Calculated properties

cubic Ca₃VO₄ (Pm3̄m), temperature: 300
functional: r2SCAN+U
Γ_4ph/Γ_total of heat-carrying phonons (r²SCAN+U, T = 300 K): 14 %
mean free path at which the normalized cumulative κph reaches 0.5 at 300 K in r²SCAN+U BTE calculations: 177.3 nm